Calculated properties

α-cristobalite SiO₂(101) slab bearing 4.9 NH₂ per square nanometer of surface, band of the Si-N stretch of NH2 bonded to Hf and Si (mixed with the motion of the slab's own bonds; one mode per cell) at the reacting site after the step N-H* + Hf(NEtMe)4 → N-Hf(NEtMe)3* + HNEtMe, cell area 1.6 nm²
functional: r2SCAN+rVV10
remark: one of several forms of this termination; the product may have lower forms; less sure, as it couples to atoms that were held
relative weight of the specified vibration in the band: 64 %

diamond cubic Si (space group #227), point defect Rh_Si, at the chemical-potential limit giving the lowest formation energy, Δμ(Rh) = -1.72 eV, Δμ(Si) = 0 eV (elemental references)
functional: r2SCAN with HSE06 band edges
remark: the defect may not keep this charge in a larger cell; not checked against measurements
defect formation energy ΔH_D,q (q = -2, E_F = E_V): 5.09 eV

H-terminated 4H-SiC(0001̄) with bilayer steps, reaction SiHCl(g) + H* → SiH2Cl* (insertion in a surface bond) at a surface Si atom at a step's edge, 2.62 nm² surface cell
functional: r2SCAN+rVV10
remark: not checked against measurements
energy barrier measured from the adsorbed state: 0.40 eV
apparent barrier referenced to separated reactants: -0.53 eV
reverse reaction barrier: 1.65 eV

loss of one O atom from adsorbed CH₃O to the surface, forming CH₃* and O*, on Si-terminated CoSi₂(111)
functional: r2SCAN+rVV10//rev-vdW-DF2
remark: the same calculation in rev-vdW-DF2 missed its lab check
activation energy (E_a) relative to the adsorbed reactant state: 1.97 eV

gaseous ReS, name: rhenium monosulfide
functional: r2SCAN-D4//ωB97X-D3(BJ)
remark: not checked against measurements; includes a large, rough spin-orbit shift
negative-ion vertical detachment energy: 1.81 eV

4-atom Al cluster on the Ti(0001) surface, most stable configuration found, no reaction with the surface
functional: r2SCAN+rVV10
remark: this method missed its lab check; a larger cell may hold a lower, longer shape; the slab's magnetism may be an artefact
average adatom–adatom binding energy per atom of the cluster, isolated-adatom reference (positive = attractive): 0.34 eV
energy to remove one atom from the cluster as an isolated adatom: 0.56 eV
energy per metal atom referenced to the bulk phase of the metal: -0.26 eV
E_b/n relative to isolated gas-phase atoms (positive = bound): 4.00 eV
dissociation energy into adsorbed 2-atom and 2-atom clusters: 0.69 eV

amorphous 4:1:1 indium-gallium-zinc oxide, Ga atom (bonded to 5 O; 2.46 Å from the defect) at interstitial H (charge -1; as a hydroxyl; nearest metals Ga at 2.5 Å, In at 2.6 Å, In at 2.7 Å, Ga at 2.8 Å and In at 3.1 Å)
functional: LAK on r2SCAN geometries
remark: such values missed their lab check; a learned potential made the glass; metals trap two of the electrons, and in HSE06 such forms are almost never as stable as charge +1; includes a lasting rearrangement of the glass; the sign means little, as η is near 1
quadrupole interaction constant C_Q of the ⁷¹Ga nucleus: 9.6 MHz

rutile SnO₂, point defect Ga_Sn, ground-state configuration in each charge state
functional: DD-r2SCAN
remark: not checked against measurements
trace of the relaxation volume tensor for q = -1, E_F at the VBM: -3.9 Å3
relaxation volume of the defect with charge -1, electron chemical potential at the CBM: -12.5 Å3
strain derivative of the defect formation energy, dE_f/dε, for biaxial tension in the (001) plane, q = -1, E_F at the VBM: 39 meV/%
dE_f/dε (uniaxial stress ∥ [100], tensile ε > 0, q = -1, E_F = E_VBM): 8 meV/%

GaAs (space group F-43m), under a constant hydrostatic tension of 2 GPa, in tension along [111], other stresses relaxed, stress and strain counted from the hydrostatic state
functional: r2SCAN
remark: on a k-mesh that may miss the band edges
calculated E_g at 0% strain in tension: 0.67 eV
calculated E_g at 1% strain in tension: 0.59 eV
calculated E_g at 2.5% strain in tension: 0.46 eV
calculated E_g at 5% strain in tension: 0.23 eV
calculated E_g at 7.5% strain in tension: 0.00 eV
calculated E_g at 10% strain in tension: 0.00 eV

amorphous 5:1:6 indium-gallium-zinc oxide, O atom (bonded to 1 In, 1 Ga and 2 Zn; 3.92 Å from the defect) at an O vacancy (charge +2; the missing O was bonded to 2 In and 1 Zn; nearest metals Zn at 2.1 Å, In at 2.4 Å, In at 2.4 Å, Zn at 3.0 Å and In at 3.3 Å)
functional: LAK on r2SCAN geometries
remark: such values missed their lab check; a learned potential made the glass; includes a lasting rearrangement of the glass; the sign means little, as η is near 1
nuclear quadrupole coupling constant C_Q of ¹⁷O: -1.66 MHz

CHCNH₂* dissociation to CCNH₂* + H* on the NiSi(111) surface exposing both Ni and Si
functional: harmonic transition-state theory on RPBE//rev-vdW-DF2
lg(k_fwd/s⁻¹) at 200 °C: -6.6
lg(k_fwd/s⁻¹) at 300 °C: -3.2
lg(k_fwd/s⁻¹) at 400 °C: -0.7
lg(k_rev/s⁻¹) at 300 °C, site-normalised, unit coverages: 0.8
log10 γ at 300 °C, γ = reaction probability per gas-surface collision: -0.7

C₂H₅(ads) → C₂H₄(ads) + H(ads) on Si-terminated tetragonal WSi₂(112)
functional: r2SCAN+rVV10//rev-vdW-DF2
remark: not checked against measurements
reaction energy E_rxn, non-interacting separate adsorbates: 0.14 eV

bare (110) face of NiAl, N atom (bonded to N and C, and to Al of the surface) of intact adsorbed benzotriazole, θ = 1.08 nm⁻²
functional: r2SCAN+rVV10
nitrogen–nitrogen bond length: 1.33 Å
r(N-C): 1.37 Å
length of the N-Al bond to the substrate: 2.01 Å
height relative to the topmost heavy atom of the surface before adsorption: 1.9 Å

clean Cu(111) surface, F atom (bonded to Ta; F-Ta 1.84 Å) of intact adsorbed TaF5, θ = 1.14 nm⁻²
functional: r2SCAN on r2SCAN+rVV10 geometries
remark: a charge-transfer final state, so the main line may lie higher
Bader charge on F in the core-hole state, including the charge of the hole: 0.03 e
core-hole-induced increase in the adsorbate's Bader electron count (overestimates CT): 0.79

an O vacancy holding one H in amorphous In-Ga oxide (In:Ga = 1:1), mean over sites
functional: r2SCAN + transition-state theory
remark: a learned potential made the glass; not checked against measurements; in r2SCAN it would probably ionise first at some sites
log10(k/s⁻¹) for the lowest-barrier M–H → hydroxyl conversion at 100 °C, q = +1: -1.0
log10(k/s⁻¹) for the lowest-barrier M–H → hydroxyl conversion at 250 °C, q = +1: 3.0
log10(k/s⁻¹) for the lowest-barrier M–H → hydroxyl conversion at 400 °C, q = +1: 5.3

amorphous InGaZnO4 (cooled at 270 K/ps), O atom (bonded to 1 In and 3 Zn; 3.93 Å from the defect) at interstitial H (charge -1; as a hydroxyl; nearest metals Ga at 2.3 Å, Ga at 2.3 Å, Zn at 2.4 Å, Zn at 2.5 Å and In at 3.2 Å)
functional: r2SCAN
remark: not checked against measurements; a learned potential made the glass; metals trap two of the electrons, and in HSE06 such forms are almost never as stable as charge +1; includes a lasting rearrangement of the glass; without the cell's charged background, about 0.2 eV higher per unit of positive charge; with the core hole its sign may differ
initial-state O 1s core-level shift (CLS) from the mean O binding energy in the defect-free film: -0.05 eV
initial-state O 1s core-level shift (CLS) from the same atom's binding energy in the pristine structure: 0.28 eV